First-principles data

| crystal | space group | system | functional | result |
|---|---|---|---|---|
| MgZnO2 | P-4m2 | - | MACE-MPA-0 (machine-learned potential) | E_form -2.17 eV atom⁻¹ |
| TiCuNiAl | #99 | - | LDA | net magnetic moment μ 0.00 μB/atom |
| Fe2SiP | #26 | - | r²SCAN | DOS near EF (about ±0.4 eV) 0.549 states/eV per atom |
| chromium diselenide | - | 2D sheet, 180°-twisted bilayer, Se-on-Cr stacking | rVV10 | DOS near EF (about ±0.2 eV) 0.755 states/eV per atom; spin polarization ratio near the Fermi energy 79.10 %; highest spin moment of any atom 2.368 Bohr magnetons; bilayer binding energy 0.473 J m⁻² |
| Cd2ZnHgSe2Te2 | #6 | (1,1) superlattice | mBJ | harmonic mean of the directional hole effective masses 0.264 m0 |
| CuRuRhNiAl4 | Pmm2 | 1 + 1 superlattice | r²SCAN | mean Cu–neighbor distance (8 nearest neighbors) 2.578 Å |
| Hf2NbWO8 | #1 | (1,1) superlattice | MACE-MPA-0 (machine-learned potential) | bulk modulus B0 168 GPa |
| RbLiSe | P4/nmm | - | GGA-PBEsol | cell volume per atom 25.8 Å3/atom |